First-principles data

Compound	Space group	System	Functional	Remark	Result
diamond cubic Si	Fd-3m	Ge on Si's site next to a vacancy of Si, net spin 0 μB at charge 0 and 1 μB at charge -1, in a metastable form at charge -1	r2SCAN	the spin is unsure; such values missed their lab check	emission FWHM at 0 K for hole capture in charge state -1 0.09 eV
gaseous V(CF3)Cl3	-	name: trichloro(trifluoromethyl)vanadium	binary-encounter-Bethe (BEB) theory on Hartree-Fock orbitals with an ωB97M-V threshold	not checked against measurements; Hartree-Fock's electronic state may differ from DFT's	total electron-impact ionization cross section Q<sub>ion</sub>(10 eV) 0.00832 Å²; total electron-impact ionization cross section Q<sub>ion</sub>(12 eV) 0.145 Å²; total electron-impact ionization cross section Q<sub>ion</sub>(15 eV) 0.893 Å²; total electron-impact ionization cross section Q<sub>ion</sub>(20 eV) 3.79 Å²; total electron-impact ionization cross section Q<sub>ion</sub>(30 eV) 8.53 Å²; total electron-impact ionization cross section Q<sub>ion</sub>(50 eV) 13.2 Å²
one Pt atom on a freestanding ML h-BN membrane with a single N-site vacancy (V_N)	-	-	r2SCAN+rVV10	this method missed its lab check	−ΔE<sub>ads</sub> at the most stable site, relative to the free atom 7.44 eV; relative energy of the permeation transition state (reference: isolated atom) -3.41 eV; most favorable site energy measured from bulk platinum -1.33 eV; transition-state energy of through-layer migration, bulk platinum as reference 2.70 eV; relative energy of the deepest site (zero: adatom on pristine sheet) -5.74 eV; saddle-point energy for permeation through the sheet, relative to an adatom on the pristine sheet -1.70 eV
amorphous InGaZnO<sub>4</sub>	-	Zn atom (bonded to 4 O at 1.93 to 2.05 Å), non-defective cell, melt-quench realization 7	HSE06 on r2SCAN geometries	such values missed their lab check; a learned potential made the glass	⁶⁷Zn NQCC (C_Q) 28.8 MHz
dissociative electron attachment to gas-phase MnI<sub>3</sub> yielding MnI<sub>2</sub>⁻ + I	-	-	r2SCAN-D4//ωB97X-D3(BJ)	not checked against measurements	thermodynamic threshold (T = 0 K) -0.48 eV
AlN with 33.3% cation-site In doping in the layered-hexagonal (h-BN-type) phase, layers held planar	-	+1% biaxial strain relative to the wurtzite phase's (0001) plane, one Al<sub>32</sub>In<sub>16</sub>N<sub>48</sub> SQS cell	r2SCAN+rVV10	not checked against measurements	cell parameter a 3.274 Å; lattice constant c 4.822 Å
substitutional N on the O site in amorphous Ga-Zn-O (Ga:Zn = 5:1)	-	O site, originally CN = 3 with r(O–Ga) = 1.80, 1.83 Å and r(O–Zn) = 2.03 Å	HSE06 (relaxed in HSE06)	a learned potential made the glass; not checked against measurements, and a related check on crystals missed; one site in one model	energy of reaction of ½N<sub>2</sub> with the oxygen vacancy of charge 0 to give a filled site of charge -1 (Fermi level at the bottom of the conduction band, negative if energetically favourable) 0.36 eV; energy of reaction of ½N<sub>2</sub> with the oxygen vacancy of charge +2 to give a filled site of charge -1 (Fermi level at the bottom of the conduction band, negative if energetically favourable) -1.59 eV
the fcc Cu(111) / about 10 Å of melt-quenched TaN / fcc Cu(111) junction	-	the lowest in energy of 3 small samples, listed from the bottom up, close-packed rows parallel, the two leads aligned	RPBE	the same calculation in r2SCAN missed its lab check; a learned potential made the glass	W<sub>sep</sub> (rigid) at the weakest rigid cut 2.06 J/m^2; relaxed work of separation at the weakest unrelaxed cut 1.49 J/m^2; rigid-cut work of separation, lower Cu/TaN 3.04 J/m^2; rigid work of separation between the TaN and the upper Cu 2.06 J/m^2
saddle point for the gas-phase WOF<sub>4</sub> + H → WOF<sub>3</sub> + HF abstraction reaction	-	via the spin-doublet route	ωB97X-D3(BJ)	-	r_W–F (breaking bond) 1.94 Å; MBO of the breaking W–F bond 0.74; forming H–F bond length 1.37 Å; Mayer bond order of the forming H-F bond 0.21
the gas-phase reaction Zn(OtBu)2 + H2O → Zn(OH)(OtBu) + tBuOH	-	-	ωB97M(2)//PBE0-D3(BJ)	not checked against measurements; the saddle lies below the separated products; the reactants first form a complex; the barrier from the reactants' complex may be much higher	single-step enthalpy barrier at 298 K from separated reactants -20.2 kJ/mol
reaction InH<sub>2</sub>(NiPr<sub>2</sub>)⁺(g) → InH<sub>2</sub>⁺(g) + NiPr<sub>2</sub>(g)	-	-	ωB97M-V//ωB97X-D3(BJ)	not checked against measurements	ΔE of dissociation at 0 K 2.36 eV
gaseous WCl2	-	-	ωB97M(2)//PBE0-D3(BJ)	a ground state's spin is unsure	relative energy of the triplet spin state with respect to the quintet 9.5 kJ/mol; energy of the broken-symmetry singlet relative to the quintet 45.5 kJ/mol
bare C54-TiSi2(001)	-	reaction Si(nPr)(OMe)3 → Si(nPr)(OMe)2* + OMe* (Si(nPr)(OMe)3 = trimethoxy(propyl)silane), 1.57 nm² cell	optB88-vdW//r2SCAN+rVV10	r2SCAN+rVV10 missed its lab check on barriers; a lower, reacted state exists; includes a rearrangement of the surface; the slab has a lower form	activation energy from the adsorbed state 0.11 eV
isolated neutral Ar–Lu diatomic system	-	lowest state found, E(AB) − E(A) − E(B)	scalar-relativistic Hartree-Fock	not checked against measurements	interatomic potential energy U(r) at r = 0.7 Å 557.4 eV; interatomic potential energy U(r) at r = 0.8 Å 346.4 eV; interatomic potential energy U(r) at r = 0.9 Å 220.5 eV; interatomic potential energy U(r) at r = 1 Å 144.5 eV; interatomic potential energy U(r) at r = 1.1 Å 97.88 eV; interatomic potential energy U(r) at r = 1.2 Å 68.54 eV
anatase polymorph of TiO<sub>2</sub> doped substitutionally with 1 N (for O) and interstitially with 1 H per 16 formula units	-	most stable configuration found, fully relaxed, Pm symmetry, ideal anatase axes, a ≤ b	PBEsol	the same calculation in r2SCAN+rVV10 missed its lab check	soft TO mode frequency for E ∥ a 232 cm-1; soft-mode frequency ω<sub>s</sub> in the b direction 233 cm-1; soft-mode wavenumber along c 324 cm-1; relative contribution of the soft mode to the lattice dielectric constant along a 0.31; fractional soft-mode contribution to ε<sub>ion</sub> along b 0.62; relative weight of the soft mode in the phonon part of the permittivity (E ∥ c) 0.90
vacuum-separated ZrO<sub>2</sub> (-111) slab containing 6 cation layers and constructed from the monoclinic structure (space group P21/c)	-	bare, doped with 1 Al for Zr and 1 interstitial H per 44 Å² cell, dopants in the outermost cation layer	r2SCAN+rVV10	not checked against measurements	mean effective coordination number (ECoN) of Al 4.9; ⟨d<sub>bond</sub>⟩ of Al 1.874 Å; average net Bader charge per Al atom 2.50 e; closest Al···H contact distance 4.15 Å; mean Δ(bond vector) far from dopants 0.02 Å